Computed values

Calculations on Al3P2As (P3m1) with HSE06 yield a calculated largest energy gap near the Fermi level of 2.052 eV and a calculated occupied-unoccupied gap of 2.052 eV.

Calculations on a (112̄0)-oriented surface of ordered NiP₀.₅As₀.₅ (P6̄m2, #187) (thickness t = 8.7 Å) with GGA-PBEsol yield a ⟨d_NN⟩ of 2.255 angstrom, a height difference between the highest and lowest nuclei in the film of 7.265 angstrom and a minimum nearest-neighbour distance of 2.160 angstrom.

Calculations on a (010)-oriented surface of Ta₂W₂Mo (Cm, #8) (thickness t = 4.5 Å) with r²SCAN yield a ⟨d_NN⟩ of 2.601 angstrom, a height difference between the highest and lowest nuclei in the film of 2.467 angstrom and a minimum nearest-neighbour distance of 2.570 angstrom.

Calculations on a (110)-oriented surface of copper aluminum telluride (I4̄2d, #122) (thickness t = 10.8 Å) with GGA-PBE yield a surface formation energy of 0.3 J/m2.

With rSCAN, we obtain for a (101̄0)-oriented surface of Cu₂InGaO₄ (P3̄m1, #164) (thickness t = 5.4 Å) an E_vac − E_CBM of 4.5 eV.

With PW91, we obtain for a (110)-oriented surface of Ti₂CN (P4/mmm, #123) (thickness t = 4.3 Å) a work function of 3.1 eV.

Calculations on a neutral native zinc interstitial in MgCd₂ZnS₂O₂ (Amm2, #38) (32 atoms per supercell, pure elements as reference) with PW91 (remark: doubtful: it includes the strain energy of another functional's geometry) yield a defect formation energy of 1.8 eV.

With PET-OMAD-S+D3(BJ) (machine-learned potential), we obtain for a (0001)-oriented surface of β-silicon nitride (thickness t = 4.4 Å) a surface formation energy of 3.3 J/m2. When Si3N4 (phase not stated) is measured, the mean surface energy is 1.8 J/m² (clean powder).

With RPBE, we obtain for a (100)-oriented surface of YFeNiSi₂ (I4̄m2, #119) (thickness t = 5.8 Å) (remark: doubtful) a work function of 3.7 eV.

With LDA, we obtain for a sheet of Janus PtSSe (P3m1) (3 layers) (remark: doubtful) an electronic DOS in a window of about ±0.2 eV centered on the Fermi energy of 0.161 states/eV per atom.

Calculations on ZrTiSe4 (P2/m) with PBE+D2 (remark: doubtful: it includes the strain energy of another functional's geometry) yield a ΔH_f of -1.2 eV/atom.

With AM05, we obtain for Zr₈SiCN₆ (C2/m, #12) a ΔH_f of -1.5 eV/atom.

Calculations on a (0001)-oriented surface of alpha-quartz germania (P3₂21, #154) (thickness t = 9.5 Å) with PBE+D3(BJ) yield an E_vac − E_CBM of 5.0 eV.

With LDA, we obtain for HfTiN₂BrCl (Pm, #6) (remark: doubtful: it includes the strain energy of another functional's geometry) a ΔH_f of -1.9 eV/atom.

With PET-MAD-S 1.6 (machine-learned potential), we obtain for MgZnSSe (P3m1) a volume per atom of 23 A^3/atom.

With GGA-PBEsol, we obtain for HfTi₂Nb₃CN₅ (Cm, #8) a mean bond length at the N site for 6-fold coordination of 2.192 angstrom and a mean bond length at the C site for 6-fold coordination of 2.142 angstrom.